Simulation summary

Crystal, Symmetry, Case, Method, Remark, Result
hafnium niobium carbide (HfNb2C3), #164, -, DFT (r2SCAN), -, mean phonon frequency (Hf) 156 cm-1; mean phonon frequency (Nb) 195 cm-1; mean phonon frequency (C) 572 cm-1
tungsten germanide (W5Ge3), #140, -, DFT (r2SCAN), -, states at Fermi level with spin-orbit coupling 0.50 per eV per atom
half-Heusler VRuSb, #216, at a temperature of 300 K, DFT (r2SCAN), -, frequency below which heat is carried (50%) 73 cm-1; frequency below which heat is carried (90%) 159 cm-1
CdBeO2, Pna21, -, DFT (r2SCAN), -, powder d 3.37 pm/V; largest d with pump and harmonic polarised alike 4.99 pm/V; Miller ratio 0.108 pm/V
La2Au3GaAl4 intermetallic, #115, -, DFT (r2SCAN), -, resistivity at 300 K (a) 16 μΩ cm; resistivity at 300 K (c) 41 μΩ cm
copper vanadium oxide (CuV5O12), #5, -, PBEsol+U, -, largest longitudinal e 0.21 C/m²; largest longitudinal d 5.1 pC/N; largest shear d 12.2 pC/N; size of hydrostatic d 1.4 pC/N; largest longitudinal g 39.1 mV m/N; largest thickness coupling k2 0.3 %
half-Heusler LiMgBi, F-43m, -, r2SCAN and r2SCAN+rVV10, -, largest Pockels coefficient 4.50 pm/V; largest n3r 137 pm/V; largest n3r over the permittivity along the field 9.60 pm/V; refractive index 3.123
potassium lithium telluride (KLiTe), #129, -, r2SCAN+rVV10, -, rms displacement along one axis at 298 K (K) 0.148 Å; rms displacement along one axis at 298 K (Li) 0.150 Å; rms displacement along one axis at 298 K (Te) 0.121 Å
YScCF2, #156, -, DFT (r2SCAN), -, electronic permittivity 6.43; ionic permittivity 20.7; refractive index 2.54; birefringence 0.735; reflectance below the gap 0.189; electronic polarisability 10.2 Å³ per formula unit
PdH6C4O4, #11, -, hybrid DFT (HSE06), -, electronic permittivity 2.62; refractive index 1.62; birefringence 0.096; reflectance below the gap 0.056; electronic polarisability 13.6 Å³ per formula unit
potassium strontium cerium selenide (K2SrCeSe4), #10, at a temperature of 300 K, r2SCAN+rVV10, -, lattice thermal conductivity (a) 3.4 W/(m K); lattice thermal conductivity (b) 4.4 W/(m K); lattice thermal conductivity (c) 2.0 W/(m K)
InCr(BF4)F2, #1, -, r2SCAN+U and HSE06, signs depend on the cell's orientation, piezoelectric strain coefficient (d31) 3.6 pC/N; piezoelectric strain coefficient (d32) -1.6 pC/N; piezoelectric strain coefficient (d33) -16.4 pC/N; piezoelectric strain coefficient (d34) -11.3 pC/N; piezoelectric strain coefficient (d35) 13.2 pC/N; piezoelectric strain coefficient (d36) 2.2 pC/N